Calculated properties

Q: What does r²SCAN give for As substituting for Si at the Σ19 (331)[1-10] symmetric tilt grain boundary in diamond-cubic Si (charge +1e, solute coverage 1/0.97 nm⁻²) (remark: not checked against measurements; no finite-size charge correction)?
A: The E_seg at the most favorable segregation site, relative to a substitutional site in bulk Si (negative if bound) is -0.15 eV.